DFT results

the junction between In<sub>0.6875</sub>Al<sub>0.3125</sub>As<sub>0.75</sub>P<sub>0.25</sub> and indium phosphide grown on InP(001) was studied in HSE06 + spin-orbit coupling, where its conduction band offset (InP relative to In<sub>0.6875</sub>Al<sub>0.3125</sub>As<sub>0.75</sub>P<sub>0.25</sub>) equals -0.0705 eV, its valence band offset (In<sub>0.6875</sub>Al<sub>0.3125</sub>As<sub>0.75</sub>P<sub>0.25</sub> relative to InP) equals 0.219 eV, its computed band gap E<sub>g</sub> of In<sub>0.6875</sub>Al<sub>0.3125</sub>As<sub>0.75</sub>P<sub>0.25</sub> equals 1.24 eV and its computed band gap E<sub>g</sub> of InP equals 1.38 eV.
Within HSE06 + spin-orbit coupling, the junction between gallium antimonide and In<sub>0.8125</sub>Al<sub>0.1875</sub>As<sub>0.6875</sub>Sb<sub>0.3125</sub> grown on GaSb(001) is found to have a conduction band offset (In<sub>0.8125</sub>Al<sub>0.1875</sub>As<sub>0.6875</sub>Sb<sub>0.3125</sub> relative to GaSb) of -0.540 eV, a valence band offset (GaSb relative to In<sub>0.8125</sub>Al<sub>0.1875</sub>As<sub>0.6875</sub>Sb<sub>0.3125</sub>) of 0.375 eV, a computed band gap E<sub>g</sub> of GaSb of 0.589 eV and a computed band gap E<sub>g</sub> of In<sub>0.8125</sub>Al<sub>0.1875</sub>As<sub>0.6875</sub>Sb<sub>0.3125</sub> of 0.424 eV.